Calculated properties

LDA gives a nanosheet of β-GaTe (layer count 2) an electron affinity of 4.28 eV.

PET-OMat-S+D3(BJ) (machine-learned potential) gives a neutral Cl vacancy in NbS2Cl2 (C2/m) (30-atom cell, from the pure elements) an E_f of 3.05 eV.